Calculations on Sr5As3H (P63/mcm) with r²SCAN+rVV10 and r²SCAN yield an electron Fröhlich parameter αe of 2.14, an electron polaron stabilization energy of 51 meV, a polaron-renormalized electron effective mass of 1.5 m_e, a hole Fröhlich coupling constant of 1.16, an Eb (hole polaron) of 27 meV and a hole-polaron mass m_pol of 0.32 m_e.